Calculations on a neutral C vacancy (site 3 of 4) in Hf2Zr5C7 (space group R-3m) (42-atom cell) with r2SCAN+SOC yield a mean density of states in a window of roughly ±0.4 eV centred on E_F of 0.141 states/eV per atom. With r2SCAN, we obtain for triclinic Rh₈PbGe₅Si₂ (space group P1) (close pair) a closest separation of the Pb atom pair of 3.145 Å. With r2SCAN, we obtain for a neutral Cd vacancy (V_Cd) in a sheet of CdI₂ (36-atom cell) a thickness between the outermost atoms of 3.490 Å, an average nearest-neighbor outward relaxation at the defect site of 0.066 Å and a largest displacement of a host atom of 0.082 Å. With BEEF-vdW, we obtain for orthorhombic La₂Zn₄InGa (space group Pmm2) a mean density of states in a window of roughly ±0.4 eV centred on E_F of 0.494 states/eV per atom. Calculations on the (100) facet of tetragonal AgCu₂Al₄ (space group I4mm) (6.9 Å film) with WC (remark: doubtful: the cell's symmetry or starting geometry may have kept it from a lower structure) yield a surface energy of 1.4 J/m². Calculations on neutral antisite Ag on the Sb sublattice (Ag_Sb) in trigonal Au₂AgInSb (space group P3m1) (30-atom cell, from the pure elements) with r2SCAN+SOC (remark: doubtful: it includes the strain energy of another functional's geometry) yield an E_f of 0.2 eV. With HSE06, we obtain for orthorhombic Ga₂Al₂PSb₂As (space group Pmm2) a calculated band gap of 0.9 eV. Calculations on the (112̄0) facet of hexagonal EuPdP (space group P6₃/mmc) (4.1 Å film) with HSE06 yield an electron spin polarization in an energy window around E_F of 25.23 % and a largest atomic spin magnetic moment of 6.874 μ_B. Calculations on the (001) facet of orthorhombic Sc₂InN (space group Cmcm) (11.2 Å film) with r2SCAN+D3(BJ)-ATM yield a surface energy of 1.2 J/m². With PBEsol+DMFT, we obtain for hexagonal BaPd₅ (space group P6/mmm) a largest long-lived d-shell local moment in the paramagnetic state of 0.082 μ_B and a largest instantaneous d-shell magnetic moment of 0.623 μ_B. Calculations on a neutral Sc-on-Ir antisite (4-fold site) in Sc2Ir5B2Si (space group P4/mbm) (40-atom cell) with LDA yield a mean density of states in a window of roughly ±0.4 eV centred on E_F of 0.288 states/eV per atom. As measured, undoped SnS (Pnma) has a band gap of 1.07 eV. Calculations on Sn-site Be (Be_Sn) in herzenbergite (SnS) (1 in 16) with PBEsol yield a calculated largest energy gap near the Fermi level of 0.650 eV and a calculated energy separation between the highest filled and lowest empty states of 0.650 eV. Calculations on a neutral Rh vacancy (V_Rh) (site 1 of 4) in tetragonal Sc₂TaRh₉ (space group P4/mmm) (48-atom cell, from the pure elements) with MACE-MPA-0 (machine-learned potential) yield an E_f of 2.1 eV. With PBEsol, we obtain for Ta4Au (space group Fmmm) (remark: without LO-TO splitting) a highest phonon wavenumber at q = 0 (without LO–TO splitting) of 162 cm^-1. With rev-vdW-DF2, we obtain for Si-site Al (Al_Si) in hexagonal WSi₂ (1 in 18) (remark: doubtful: it includes the strain energy of another functional's geometry) a substitutional energy of -0.4 eV. With r2SCANh, we obtain for Ag2CdSiS3Te (space group Cm) a calculated largest energy gap near the Fermi level of 1.563 eV and a calculated energy separation between the highest filled and lowest empty states of 1.563 eV.